Simulation summary

crystal & case & method & remark & binding energy E_b of the zirconium 3d5/2 level with respect to the vacuum level of the surface without adsorbates (calibrated to one measured line) [eV] \\
\hline
bare (001) surface of monoclinic ZrO2 & surface Zr atom (bonded to 5 O, and to S of the adsorbate; 0.8 Å below the adsorbate-free surface's top heavy atom) beside reacted EtSH (split into C2H5S (on Zr) and H (on O)), surface coverage 0.93 nm⁻² & HSE06 ΔSCF on r²SCAN+rVV10 geometries & its lab check passed, but had no case like this; the surface is metastable, as it has a lower form; its calibration, in a metal, may not carry over; other products may be lower; less sure for a transition metal in a compound & 187.06 \\